{"formula": "PtS2", "case": "sheet", "xc": "GGA-PBEsol", "mean in-plane stiffness (2D Young's modulus) [N/m]": 82.47}
{"formula": "In2Te3 (indium(III) telluride)", "case": "nanosheet", "xc": "r²SCAN", "mean in-plane stiffness (2D Young's modulus) [N/m]": 57.51}
{"formula": "WTe2 (tungsten ditelluride)", "case": "nanosheet", "xc": "r²SCAN", "mean in-plane stiffness (2D Young's modulus) [N/m]": 91.45}
{"formula": "MoSe2 (molybdenum diselenide)", "case": "nanosheet", "xc": "rev-vdW-DF2", "mean in-plane stiffness (2D Young's modulus) [N/m]": 106.3}
{"formula": "WSSe", "case": "nanosheet", "xc": "DFT-LDA", "mean in-plane stiffness (2D Young's modulus) [N/m]": 131.7}
{"formula": "Bi2Se3", "case": "sheet", "xc": "r²SCAN", "mean in-plane stiffness (2D Young's modulus) [N/m]": 65.73}
{"formula": "Sb (antimony)", "case": "nanosheet", "xc": "PBE+D3", "mean in-plane stiffness (2D Young's modulus) [N/m]": 31.42}
{"formula": "NbSe2 (niobium diselenide)", "case": "nanosheet", "xc": "MACE-MPA-0 (machine-learned potential)", "mean in-plane stiffness (2D Young's modulus) [N/m]": 68.92}
{"formula": "SnCl2", "case": "sheet", "xc": "GGA-PBEsol", "mean in-plane stiffness (2D Young's modulus) [N/m]": 15.76}
{"formula": "Cs2S (cesium sulfide)", "case": "nanosheet", "xc": "DFT-LDA", "mean in-plane stiffness (2D Young's modulus) [N/m]": 11.23}
{"formula": "GaSe (gallium selenide)", "case": "nanosheet", "xc": "r2SCAN+D3(BJ)", "mean in-plane stiffness (2D Young's modulus) [N/m]": 79.06}
{"formula": "Sn2NBr", "case": "sheet", "xc": "PET-OMAD-S (machine-learned potential)", "mean in-plane stiffness (2D Young's modulus) [N/m]": 64.57}
{"formula": "C (carbon)", "case": "nanosheet", "xc": "r²SCAN", "mean in-plane stiffness (2D Young's modulus) [N/m]": 359.3}
{"formula": "CdCl2 (cadmium chloride)", "case": "nanosheet", "xc": "GGA-PBEsol", "mean in-plane stiffness (2D Young's modulus) [N/m]": 27.17}
{"formula": "SnSSe", "case": "nanosheet", "xc": "GGA-PBEsol", "mean in-plane stiffness (2D Young's modulus) [N/m]": 64.82}
{"formula": "MoTe2", "case": "sheet", "xc": "GGA-PBEsol", "mean in-plane stiffness (2D Young's modulus) [N/m]": 88.19}
{"formula": "SnSe2 (tin diselenide)", "case": "nanosheet", "xc": "GGA-PBEsol", "mean in-plane stiffness (2D Young's modulus) [N/m]": 60.38}
{"formula": "indium gallium selenide InGaSe2", "case": "nanosheet", "xc": "SevenNet-l3i5 (machine-learned potential)", "mean in-plane stiffness (2D Young's modulus) [N/m]": 39.85}
{"formula": "SnS2 (tin disulfide)", "case": "nanosheet", "xc": "PET-OMat-S (machine-learned potential)", "mean in-plane stiffness (2D Young's modulus) [N/m]": 64.31}
{"formula": "NbSeTe", "case": "nanosheet", "xc": "PET-MAD-S 1.6 (machine-learned potential)", "mean in-plane stiffness (2D Young's modulus) [N/m]": 34.47}
{"formula": "MoS2", "case": "sheet", "xc": "r²SCAN", "mean in-plane stiffness (2D Young's modulus) [N/m]": 130.6}
{"formula": "TiSe2 (titanium diselenide)", "case": "nanosheet", "xc": "GFN1-xTB (tight binding)", "mean in-plane stiffness (2D Young's modulus) [N/m]": 36.35}
{"formula": "PbSe (lead selenide)", "case": "nanosheet", "xc": "CHGNet 0.3.0 (machine-learned potential)", "mean in-plane stiffness (2D Young's modulus) [N/m]": 12.74}
{"formula": "lithium aluminum gallium sulfide Li3AlGa2S6", "case": "nanosheet", "xc": "PET-OMat-S (machine-learned potential)", "mean in-plane stiffness (2D Young's modulus) [N/m]": 42.12}